We ran r²SCAN+rVV10//rev-vdW-DF2 on the elementary step *Zn(C2H5)2 + *MoOF4 → *Zn(C2H5)2F + *MoOF3 on the Mo(110) surface (remark: the same calculation in rev-vdW-DF2 missed its lab check; the barrier may be too low, as DFT didn't follow the whole path) and found that its activation barrier from the separately adsorbed reactants is 0.29 eV.

We ran RPBE//rev-vdW-DF2 on the reaction CCHCH2CHC* + O* → CCHCHCHC* + OH* on Ir(111) (remark: a much lower path may exist) and found that its activation barrier from the separately adsorbed reactants is 1.26 eV.

When the surface reaction HI(ads) + O(ads) → OH(ads) + I(ads) on Ru(0001) bearing 11.8 preadsorbed O per nm² (surface cell area 1.02 nm²) is calculated with RPBE//rev-vdW-DF2, the activation barrier from the separately adsorbed reactants is 0.33 eV, the reverse activation barrier from the separately adsorbed products is 1.49 eV and the energy of the transition state less that on the clean surface, both relative to the gas is 1.81 eV.

When the elementary step WCl5* + Zn* → WCl4* + ZnCl* on W(110) is calculated with rev-vdW-DF2 (remark: this method missed its lab check; only an estimate, as no saddle converged), the activation barrier from the separately adsorbed reactants is 0.03 eV.

We ran optB88-vdW//rev-vdW-DF2 on the reaction Rh(Me-amd)(CO)2* + O* → Rh(CH3NC(CH3)NCH2)(CO)2* + OH* on Rh(111) (Me-amd: N,N'-dimethylacetamidinate) (remark: the same calculation in rev-vdW-DF2 missed its lab check) and found that its activation barrier from the separately adsorbed reactants is 1.28 eV.

We ran rev-vdW-DF2 on the reaction between adsorbed Al(CH3CH(CH2)CH3)3Cl and adsorbed Ti(CH3)Cl2 that yields adsorbed Al(CH3CH(CH2)CH3)2Cl and adsorbed Ti(CH3CH(CH2)CH3)(CH3)Cl2 on the Al-terminated (110) surface of Al3Ti (remark: this method missed its lab check) and found that its activation barrier from the separately adsorbed reactants is 0.94 eV.

When the elementary step *Ir(CH2CHCH2)2 + *H → *Ir(CH2CHCH2) + *CH3CHCH2 on the Si-terminated (011) surface of IrSi (b < a < c setting) is calculated with rev-vdW-DF2 (remark: this method missed its lab check; the saddle is only one stage's, and another may be higher; DFT didn't follow the whole path), the activation barrier from the separately adsorbed reactants is 1.19 eV.

We ran optB88-vdW//rev-vdW-DF2 on the reaction Ti(C2H5)F3* + H* → TiF3* + C2H6* on Al-terminated γ-TiAl(110) (remark: the same calculation in rev-vdW-DF2 missed its lab check; a much lower path may exist) and found that its activation barrier from the separately adsorbed reactants is 1.21 eV.

We ran optB88-vdW//rev-vdW-DF2 on the reaction Co(CH3CH(CH2)CH3)Cl* + H* → CoCl* + CH3CH(CH3)CH3* on Al/Co-terminated CoAl(110) (remark: the same calculation in rev-vdW-DF2 missed its lab check; the program warned about an electronic state) and found that its activation barrier from the separately adsorbed reactants is 0.87 eV.

We ran optB88-vdW//rev-vdW-DF2 on the reaction AlH(CH3)2I* + ScI2* → AlH(CH3)I* + Sc(CH3)I2* on Al/Sc-terminated Al3Sc(111) (remark: the same calculation in rev-vdW-DF2 missed its lab check; close to its periodic image, so may depend on the cell's size; only an estimate, as no saddle converged) and found that its activation barrier from the separately adsorbed reactants is 0.25 eV.

When the Al(C2H5)3I* + TaI4* → Al(C2H5)2I* + Ta(C2H5)I4* step on the (110) surface of Al3Ta with Al termination is calculated with r²SCAN+rVV10//rev-vdW-DF2 (remark: the same calculation in rev-vdW-DF2 missed its lab check), the activation barrier from the separately adsorbed reactants is 1.50 eV.

We ran optB88-vdW//rev-vdW-DF2 on the reaction Ti(CH3CH(CH3)O)4* + H* → Ti(CH3CH(CH3)O)3* + CH3CH(CH3)OH* on Si-terminated C49-TiSi2(021) (axes a < c < b) (remark: the same calculation in rev-vdW-DF2 missed its lab check; the saddle is only one stage's, and another may be higher; a lower path, on which other bonds change too, may exist; DFT didn't follow the whole path) and found that its activation barrier from the separately adsorbed reactants is 2.14 eV.